Calculated properties

## Hg2Ag2SiSeS4 in P1
DFT (r2SCAN) results
volume per atom: 24 Å^3/atom

## Sm2O3 in Ia-3, (110) surface
DFT (r2SCAN) results
specific surface energy: 1.2 J/m^2

## CsPt50 in I4/m
DFT-PBEsol results
shear modulus G: 55 GPa
Young's modulus (Y): 153 GPa

## Y2RuIr in P4/mmm, (210) surface
DFT (r2SCAN) results
workfunction: 3.0 eV

## Hf9Ta7N24 in Pm
DFT (r2SCAN) results
volume per atom: 11 Å^3/atom

## SnMn6O8 in Fm-3m
DFT (r2SCAN) results
shear modulus G: 57 GPa
Young's modulus (Y): 150 GPa

## Pd2Hf3Te in I4/mmm
DFT (r2SCAN) results
volume per atom: 23 Å^3/atom

## AgCu2VTe4 in P-42m, (111) surface
r2SCAN+rVV10 results
remark: may be polar
specific surface energy: 0.6 J/m^2